We ran HISS on a (001) slab of Ca3N3V in Cmcm (10.0-Å-thick slab) (remark: doubtful: it includes the strain energy of another functional's geometry) and found that its surface energy σ is 0.96 J/m2.

We ran HSE06 on a neutral O interstitial in In5As2Sb3 in Cm (30-atom cell, from the pure elements) (remark: doubtful: it includes the strain energy of another functional's geometry) and found that its formation enthalpy is -0.84 eV.

We ran r2SCAN on a (100) slab of FeIr3Ru in C2/m (9.7-Å-thick slab) (remark: doubtful: it includes the strain energy of another functional's geometry) and found that its surface energy σ is 2.81 J/m2.

When the point defect Cr_{Hf} in NaCl-type CHf (1/16 substitution) is calculated with HSEsol (remark: doubtful), the total spin moment per cell is 2.637 Bohr magnetons.

We ran HISS on the neutral point defect B_{i} in La3N6W2 in I4/mmm (33-atom host supercell) and found that its density of states within about 0.4 eV of the Fermi energy is 0.168 states/eV per atom.

We ran HSEsol on a (001) slab of CaSnZn in Pnma (11.9-Å-thick slab) (remark: doubtful: it includes the strain energy of another functional's geometry) and found that its surface energy σ is 0.94 J/m2.

When the neutral point defect Ni_{Fe} in Fe2Hf3Ni in P4/mmm (24-atom host supercell) is calculated with HSE12, the density of states within about 0.4 eV of the Fermi energy is 0.417 states/eV per atom.

We ran LDA on Bi substituting for Pt in a sheet of HfSnPtS6 (1 in 4) (remark: doubtful: the moment doesn't fit the electron count, so bands are partly filled on this k-mesh) and found that its total spin moment per cell is 0.500 Bohr magnetons and its largest local magnetic moment (spin contribution) is 0.044 Bohr magnetons.

We ran HSE06 on Ge6Nb2W in C222 and found that its B_0 is 174 GPa.

We ran PBEsol on the neutral point defect O_{i} in O6RuScSr2 in R-3 (30 atoms per supercell, pure elements as reference) (remark: not the ground state) and found that its formation enthalpy is 1.28 eV.

We ran rMS-RPBEl on a (110) slab of IrMnTaTi in F-43m (8.7-Å-thick slab) (remark: doubtful) and found that its electron spin polarization in an energy window around E_F is -15.67 % and its largest local magnetic moment (spin contribution) is 0.870 Bohr magnetons.

When CoRhSnTi in F-43m is calculated with r2SCAN (remark: not the ground state), the density of states within about 0.2 eV of the Fermi energy is 0.185 states/eV per atom, the average Fermi velocity is 2.656 10⁵ m/s, the electron spin polarization in an energy window around E_F is 97.53 %, the modulus of rigidity (Hill average) is 71.77 GPa, the polycrystalline Young's modulus (Hill) is 190.1 GPa and the elastic stiffness constant C11 is 236.3 GPa.

We ran HSE06 on Co4Ge6Zr in I-42m (remark: doubtful: it includes the strain energy of another functional's geometry) and found that its formation enthalpy is -0.11 eV per atom.

We ran PBEsol on Ag substituting for Ir in D019 WIr3 in P63/mmc (1 in 18) and found that its density of states within about 0.4 eV of the Fermi energy is 0.586 states/eV per atom.

When Zr2CuS4 in I41/amd is calculated with HSE06, the density of states within about 0.4 eV of the Fermi energy is 0.320 states/eV per atom.

We ran r2SCAN on BaSrLa2Co4O10 in I4/mmm (remark: doubtful: the run may have ended in a false, metastable or unconverged electronic or spin state) and found that its density of states within about 0.4 eV of the Fermi energy is 0.459 states/eV per atom, its electron spin polarization in an energy window around E_F is -72.50 %, its largest local magnetic moment (spin contribution) is 2.566 Bohr magnetons and its energy of mixing ΔE_mix (reference states: BaLaCo2O5 and SrLaCo2O5, both in space group P4/mmm) is 4.242 meV/atom.